Computed values

crystal; symmetry; system; method; remark; ¹³C Fermi contact term a [MHz]; anisotropic ¹³C HFC A_aniso (A∥ = A_iso + 2A_aniso) [MHz]; ∫(ρ↑ − ρ↓) dV over the atom's Voronoi cell [electrons]
diamond (carbon); -; Au at a substitutional site (AuC), charge -2, spin 1/2, about Cs symmetry, nucleus: C with 4 C at 1.52 to 1.55 Å, 2.32 Å from the atom with the most spin; DD-PBE0 on HSE06 geometries; -; 28.4; 2.62; 0.023
4H-silicon carbide; P6₃mc, no. 186; Ga substituting for Si next to a Si-on-C antisite defect (GaSi–SiC), 4H polytype, charge 0, spin 1/2, on the hexagonal site of Si and the quasi-cubic site of C, about Cs symmetry, nucleus: C with 3 Si at 1.85 to 1.86 Å and 1 Ga at 1.95 Å, 3.28 Å from the atom with the most spin; PBEsol on HSE06 geometries; a mean over unlike nuclei or directions; 3.20; 4.30; 0.040